Calculated properties

Calculations on InGaO<sub>3</sub> in R32 with DFT (PBEsol) yield an electron effective mass of 0.18 electron masses.
Calculations on Ge<sub>5</sub>SiN<sub>8</sub> in F-43m (-1% isotropic strain within the (001) plane) with DFT (PBE) yield an electron effective mass of 0.38 electron masses.
With DFT (PBE), we obtain for Hf<sub>3</sub>ZrO<sub>8</sub> in P-42m an electron effective mass of 0.91 electron masses.
With DFT (PBEsol), we obtain for BaPbSn2O6 in Cm (remark: doubtful: it relaxed to a cell whose proportions differ from the given one's by over 8%) an electron effective mass of 0.24 electron masses.